Calculated properties

Calculations on strontium calcium copper fluoride (SrCa2CuF8) (P-1) with r²SCAN+U yield an avg. Bader vol. (Sr) of 15.7 Å3, an avg. Bader vol. (Ca) of 11.6 Å3, an avg. Bader vol. (Cu) of 10.5 Å3 and an avg. Bader vol. (F) of 14.5 Å3. With DFT-r2SCAN, we obtain for Lu5Pb3 intermetallic (P6_3/mcm) an avg. Bader vol. (Lu) of 19.7 Å3 and an avg. Bader vol. (Pb) of 39.2 Å3.